First-principles data

Re$_{2}$Mo$_{2}$SeTe$_{7}$ (Pm)
functional: rVV10
heat of formation: -0.05 eV/atom

Ba$_{2}$TiNbS$_{6}$ (P$\bar{3}$m1)
functional: PBEsol
heat of formation: -1.65 eV/atom